In the lab, GeSe (Pnma) shows a density of 5.6 g/cm³ and a cohesive energy of 642 kJ/mol (heats of formation). At the DFT (r2SCAN) level, orthorhombic germanium selenide shows a calculated density of 5.08 g/cc and a cohesive energy of the solid of 3.41 eV per atom.